DFT results

crystal & symmetry & system & theory & remark & result \\
\hline
4H-SiC & P63mc & P on Si's site next to interstitial N, 4H polytype, charge 0, on the Si site with 4 C at 1.89 to 1.90 Å, atom: P with 1 N at 1.57 Å and 3 C at 1.79 to 1.81 Å, part of the defect & PBEsol ΔSCF on r²SCAN geometries & such values missed their lab check, which had only other elements & P 2p XPS chemical shift vs. P on the Si site (q = +1) -0.81 eV \\
gallium mononitride (GaN) & - & phosphorus substitutional on nitrogen next to a boron substitutional on gallium, charge 0, atom: P with 1 B at 1.96 Å and 3 Ga at 2.23 Å, part of the defect & PBEsol ΔSCF on r²SCAN geometries & such values missed their lab check, which had only other elements & P 2p XPS chemical shift vs. P on the Ga site (q = +2) -5.61 eV \\
gallium monophosphide (GaP) & - & phosphorus self-interstitial, charge +1, atom: P with 1 P at 2.19 Å and 3 Ga at 2.35 to 2.45 Å, bonded to the defect's own P & HSE06 ΔSCF on r²SCAN geometries & such values missed their lab check, which had only other elements & P 2p core-electron binding energy shift (ΔCEBE) relative to the pristine lattice 0.72 eV \\
indium monophosphide (InP) & - & sulfur substitutional on phosphorus, charge +1, atom: P with 4 In at 2.54 to 2.58 Å, 4.2 Å from the defect & r²SCAN ΔSCF & such values missed their lab check, which had only other elements; one k-point can split like atoms by about 0.3 eV & P 2p core-electron binding energy shift (ΔCEBE) relative to the pristine lattice 0.29 eV; P 2p initial-state CLS vs. defect-free bulk 0.29 eV; final-state contribution to the P 2p core-level shift relative to the perfect crystal 0.00 eV \\
alpha-quartz silicon(IV) oxide & No. 154 & phosphorus substitutional on silicon next to a nitrogen substitutional on oxygen, charge 0, atom: P with 1 N at 1.52 Å and 3 O at 1.57 to 1.58 Å, part of the defect & PBEsol ΔSCF on r²SCAN geometries & such values missed their lab check, which had only other elements & P 2p XPS chemical shift vs. P on the Si site (q = +1) -2.61 eV \\